Calculated properties

Crystal & System & Method & Remark & Rh 3d5/2 core-electron binding energy (CEBE) from E_F on a scale anchored to one measured line [eV] & Rh 3d5/2 binding energy shift relative to the substrate peak [eV] \\
\hline
pristine Rh(111) & surface Rh atom (bonded to H and 9 Rh, and to Si of the adsorbate; 0.1 Å above the adsorbate-free surface's top heavy atom) beside intact adsorbed SiH(NMe2)3, adsorbed at an areal density of 1.01/nm² & PBEsol ΔSCF on r²SCAN+rVV10 geometries & its lab check passed, but had no case like this; partly dissociated, with a bond stretched by over 18%; at best metastable, as a reacted form is lower & 307.14 & -0.08 \\